First-principles data

## pristine C54 TiSi$_{2}$(001), surface Ti atom (bonded to H and 8 Si; level with the adsorbate-free surface's top heavy atom) beside intact adsorbed SiH3(NiPr2), coverage 0.64 per nm²
PBEsol ΔSCF on r2SCAN+rVV10 geometries results
remark: its lab check passed, but had no case like this; the thin slab distorts; the surface is metastable, as it has a lower form; its calibration, in a metal, may not carry over; a bond of the surface opens
Ti 2p3/2 core-level binding energy relative to E$_{F}$ (calibrated against one experimental peak): 453.76 eV

## hydroxyl-covered anatase TiO$_{2}$(001) with a terminal OH density of 4.7 × 10¹⁴ cm⁻², surface Ti atom (bonded to 4 O, and to O of the adsorbate; 1.5 Å below the adsorbate-free surface's top heavy atom) beside the adsorbed product of the step OH* + MeOH → OMe* + H2O, coverage 0.78 per nm²
HSE06 ΔSCF on r2SCAN+rVV10 geometries results
remark: the real surface's full reconstruction is left out; its calibration, in a metal, may not carry over; the product may have lower forms; less sure for a transition metal in a compound
E$_{B}$(Ti 2p3/2) (adsorbate-free surface E$_{vac}$ = 0, calibrated to one experimental line): 463.41 eV

## bare TiN(100), surface Ti atom (bonded to 5 N, and to F of the adsorbate; 0.1 Å below the adsorbate-free surface's top heavy atom; one of 2 alike) beside intact adsorbed CF2, coverage 0.86 per nm²
RPBE ΔSCF on r2SCAN+rVV10 geometries results
remark: its lab check passed, but had no case like this; its calibration, in a metal, may not carry over
Ti 2p3/2 core-level binding energy relative to E$_{F}$ (calibrated against one experimental peak): 454.79 eV

## clean Ti(0001) surface, surface Ti atom (bonded to H and 9 Ti; 0.1 Å below the adsorbate-free surface's top heavy atom; one of 2 alike) beside the adsorbed product of the step SiH4 → SiH3* + H*, coverage 0.84 per nm²
r2SCAN ΔSCF on r2SCAN+rVV10 geometries results
remark: its lab check passed, but had no case like this; the product may have lower forms
Ti 2p3/2 core-level binding energy relative to E$_{F}$ (calibrated against one experimental peak): 453.72 eV
Ti 2p3/2 BE shift from the substrate signal: -0.01 eV
Ti 2p3/2 XPS shift due to initial-state effects, measured from the substrate's own peak: 0.16 eV
final-state component of the Ti 2p3/2 CLS (referenced to the substrate line): -0.17 eV